With rev-vdW-DF2, we obtain for the BI3 adsorbate on Mo(110) (remark: this method missed its lab check; some starts fell apart, so it may be short-lived) an adsorption energy, with more negative values meaning stronger binding of -1.53 eV and a formation energy taking HI(g), BH3(g) and H2(g) as reference states of -3.22 eV.
With rev-vdW-DF2//r2SCAN+rVV10, we obtain for RuO4 on bare tetragonal rutile SnO2(110) (0.78 intact molecules per nm²) (remark: not checked against measurements; depends on the slab's thickness) an Ead (negative values indicate attraction to the surface) of -0.97 eV.